NbN (space group P-6m2), dissolved Na, rich limits set by the pure elements or spontaneous vacancies, ignoring other compounds | optB86b-vdW on r2SCAN geometries (remark: the same calculation in r2SCAN missed its lab check; a structure wasn't relaxed in its final electronic state; this route is in doubt) | equilibrium activation energy of diffusion by Nb vacancies, from its most stable site (Nb-rich): 5.66 eV | equilibrium activation energy of diffusion by Nb vacancies, from its most stable site (N-rich): 2.98 eV